## a-Si2Ta2O9/GaN heterojunction
dielectric-dependent PBE0 results
remark: a learned potential made the glass
calculated band gap of the dielectric: 6.757 eV

## a-B0.6Nb0.4O1.9/InGaSb2 heterojunction
r2SCAN meta-GGA results
remark: a learned potential made the glass; this method failed its lab check
density of the insulating layer: 2.667 g/cc
insulator's high-frequency relative permittivity ε_∞: 2.859

## P63mc AlN(0001)A on Pnnm InS(101)
r2SCAN+rVV10 results
work of separation: 2.48 J m-2
shortest interatomic distance across the interface: 2.16 Å
dipole potential step across the interface: -1.47 eV

## a-HfO2 with a crystalline PtRu overlayer, interfacial oxygen 4.5 nm⁻²
r2SCAN with HSE06 band edges results
remark: a learned potential made the glass; doubtful
p-type barrier height: 2.295 eV

## Fd-3m NdMg2(110) on Fm-3m CoSi2(110)
r2SCAN+rVV10 results
work of separation: 2.74 J m-2
shortest interatomic distance across the interface: 2.49 Å
work function of NdMg2 minus that of CoSi2: -1.38 eV

## P63mc InN(10-10) on Fd-3m C(100), fit 3
r2SCAN+rVV10 with HSE06 band edges results
remark: this method missed its lab check
valence band discontinuity ΔE_v (positive if higher in InN): -0.26 eV
conduction band discontinuity ΔE_c (positive if higher in InN): -4.88 eV

## Pt substituting for Ti at the Ti5Si3(10-11)/Si(001) interface, incorporated dose: 0.56x10^14 at/cm2
r2SCAN meta-GGA results
remark: another sort of site lies lower; a nearly equal site gives another shift; the contact is strongly strained; an idealized interface; this method failed its lab check
interface segregation energy with respect to a bulk-like site in Ti5Si3: 0.05 eV

## ScSb/GaN(0001) stack
r2SCAN with HSE06 band edges results
remark: this method failed its lab check
n-type barrier height: 0.86 eV
p-type barrier height: 2.29 eV